Calculated properties

Formula  Space group  Theory  Result
ZrPdPt4  Cmcm, no. 63  r2SCAN  interband ε_2 at 0.5 eV 92; interband ε_2 at 0.75 eV 60; interband ε_2 at 1 eV 46; interband ε_2 at 1.25 eV 38; interband ε_2 at 1.5 eV 33; interband ε_2 at 2 eV 25
EuCu5In  R-3m, no. 166  r2SCAN  5d-projected local density of states at the Fermi level per eV per europium atom 0.55; 4f-projected local density of states at the Fermi level per eV per europium atom 0.62; 3d-projected local density of states at the Fermi level per eV per copper atom 0.10; 5s-projected local density of states at the Fermi level per eV per indium atom 0.056; 5p-projected local density of states at the Fermi level per eV per indium atom 0.67